DFT results

We ran LDA on CuSn3O4 (space group P4mm, No. 99) and found that its density of states within about 0.2 eV of the Fermi level is 0.210 states/eV per atom.
We ran PBE+D3 on ordered Ba0.75Sr0.25 (space group P63/mmc, No. 194) and found that its density of states within about 0.2 eV of the Fermi level is 1.446 states/eV per atom.
When ordered Ba0.5Sr0.5CrO3 (space group Fm-3m, No. 225) (using the BaSrMo2O6 cell parameters) is calculated with PBEsol, the density of states within about 0.2 eV of the Fermi level is 0.782 states/eV per atom, the spin polarisation near the Fermi level is 99.92 % and the largest spin moment on one atom is 1.936 μB.
We ran revTPSS on ordered Hf0.5Ti0.5TaSi2 (space group Pmm2, No. 25) and found that its density of states within about 0.2 eV of the Fermi level is 0.404 states/eV per atom.
When Ti3Hf2C2N3 (space group Imm2, No. 44) (under biaxial strain of +2% in the (001) plane, other dimensions fixed) is calculated with LDA, the density of states within about 0.2 eV of the Fermi level is 0.353 states/eV per atom.
When Ru2Co2Ni (space group R3m, No. 160) (using the Fe2Co2Ni cell parameters) is calculated with LDA (VWN), the density of states within about 0.2 eV of the Fermi level is 1.236 states/eV per atom, the spin polarisation near the Fermi level is -20.05 % and the largest spin moment on one atom is 1.510 μB.
When Ta2Nb2CN3 (space group Cm, No. 8) ([100] axis strained by +3%, remaining dimensions unchanged) is calculated with r2SCAN, the density of states within about 0.2 eV of the Fermi level is 0.312 states/eV per atom, the energy relative to the unstrained cell is 12.98 meV/atom and the uniaxial stress, positive in tension is 12.46 GPa.
We ran r²SCAN+rVV10 on ZrMoS4 (space group P-6m2, No. 187) (remark: doubtful) and found that its density of states within about 0.2 eV of the Fermi level is 0.146 states/eV per atom.
When Mn5Co4Pd (space group P4/m, No. 83) is calculated with PBEsol, the density of states within about 0.2 eV of the Fermi level is 0.821 states/eV per atom, the spin polarisation near the Fermi level is 76.27 % and the largest spin moment on one atom is 3.058 μB.
We ran PBEsol on Li2Br3 (space group R-3c, No. 167) and found that its density of states within about 0.2 eV of the Fermi level is 1.042 states/eV per atom.
When Na4PNBr2 (space group P3m1, No. 156) (using the Na4PNCl2 cell parameters) is calculated with PBE, the density of states within about 0.2 eV of the Fermi level is 0.182 states/eV per atom.
We ran WC on Hf2Zr2TiN5 (space group R-3m) and found that its density of states within about 0.2 eV of the Fermi level is 0.363 states/eV per atom.
When α-ZrSi (space group Pnma) is calculated with PBE, the density of states within about 0.2 eV of the Fermi level is 0.274 states/eV per atom.
When ordered Hf0.25Zr0.75Si (space group Pm, No. 6) is calculated with PBE, the density of states within about 0.2 eV of the Fermi level is 0.244 states/eV per atom.
We ran PBEsol on Zn3Sb2 (space group Pn-3m, No. 224) (remark: doubtful) and found that its density of states within about 0.2 eV of the Fermi level is 0.253 states/eV per atom.
When La3Tl (space group Pm-3m) (+0.5% biaxial strain in the (001) plane) is calculated with PBEsol, the density of states within about 0.2 eV of the Fermi level is 1.380 states/eV per atom, the energy relative to the unstrained cell is 0.248 meV/atom and the mean in-plane stress, positive in tension is 0.266 GPa.
We ran PBEsol on Ta2Ir3Pt3B2 (space group P4mm, No. 99) and found that its density of states within about 0.2 eV of the Fermi level is 0.365 states/eV per atom.
When Mg3Cu3Sb4 (space group P-43m, No. 215) is calculated with PBE, the density of states within about 0.2 eV of the Fermi level is 0.456 states/eV per atom.
We ran PW91 on BaHfInSn2 (space group Cmmm, No. 65) and found that its density of states within about 0.2 eV of the Fermi level is 0.655 states/eV per atom.
When WHfS2Te2 (space group P-6m2, No. 187) is calculated with LDA, the density of states within about 0.2 eV of the Fermi level is 0.473 states/eV per atom.
When Ba2CuO2Te (space group P4/mmm) is calculated with rev-vdW-DF2, the density of states within about 0.2 eV of the Fermi level is 0.380 states/eV per atom.
When Ba2NbSnO6 (space group I4/m, No. 87) (using the Sr2NbSnO6 cell parameters) is calculated with r2SCAN, the density of states within about 0.2 eV of the Fermi level is 0.758 states/eV per atom.
We ran optB88-vdW on ZrP2 (space group P6/mmm, No. 191) and found that its density of states within about 0.2 eV of the Fermi level is 0.682 states/eV per atom.
We ran PBE on an isolated sheet of Ti3Se5S (isotropic in-plane strain of +1.5%) and found that its density of states within about 0.2 eV of the Fermi level is 0.206 states/eV per atom, its energy relative to the unstrained cell is 3.239 meV/atom and its mean in-plane stress, positive in tension is 1.186 N/m.